{"formula": "CsBiO2", "sg": "P4mm", "xc": "HSE06@PBE", "calculated band gap E_g [eV]": 1.9}